polar Pca2₁ phase of Hf0.5Zr0.5O2 with 6.25 cat.% Gd and compensating vacancies on 1.56% of O sites, (001) film, biaxial strain ε = +1%, one quasi-random cation arrangement in a Hf15Zr15Gd2O63 cell; r²SCAN+rVV10; mean Bader charge on Gd atoms 2.20 e; mean Bader charge on Hf atoms 2.73 e; mean Bader charge on Zr atoms 2.69 e; mean Bader charge on O atoms -1.36 e